- gas-phase ligand exchange between TaH3(CH3O)2 and AlH3 to form TaH4(CH3O) and AlH2(CH3O): ωB97X-D3(BJ) length of the reacting Ta–O bond in the first reactant 1.86 angstrom, MBO of the reacting Ta–O bond in reactant 1 1.14, Hirshfeld stockholder charge of the first reactant's tantalum atom 0.59 e, Al–H bond length (reacting bond, second reactant) 1.59 angstrom, Mayer bond order (MBO) of the reactive Al–H bond in the second reactant 0.95, Hirshfeld charge on Al in the second reactant 0.49 e
- homogeneous gas-phase protolytic reaction between Ta(CH3O)5 and HCOOH producing Ta(CH3O)4(HCOO) and CH3OH: ωB97X-D3(BJ) Ta-O bond length in the first product (bond formed by the reaction) 2.25 angstrom, Ta–O Mayer bond order in the first product (new bond) 0.92, net atomic charge of Ta in the first product by Hirshfeld partitioning 0.83 e, H-O distance (new bond, second product) 0.96 angstrom, Mayer bond index for the H-O bond formed in the second product 0.98